formula  functional  remark  result
molybdenum diffusing through bulk iridium  r2SCAN meta-GGA  this method missed its lab check  substitutional molybdenum energy relative to the most stable molybdenum state there 0.00 eV; excess energy of the Mo_Ir–V_Ir defect complex over the most favorable Mo state there 1.59 eV
Mo diffusing along the (20-21)[1-210] STGB of hcp Ru  RPBE  the same calculation in r2SCAN missed its lab check  substitutional molybdenum energy relative to the most stable molybdenum state there 0.00 eV; excess energy of the Mo_Ru–V_Ru defect complex over the most favorable Mo state there 1.65 eV